According to RPBE//rev-vdW-DF2, the reaction CH3CH(CH3)OH* → CH3CH(CH2)OH* + H* on Mo(110) precovered with 1.8 CH2CHCHCH2 per nm² (1.12 nm² cell) (remark: the layer has a lower arrangement that the search missed; any barrier to entering the layer is left out) has a transition-state energy referenced to the vapor-phase reactant of 1.02 eV.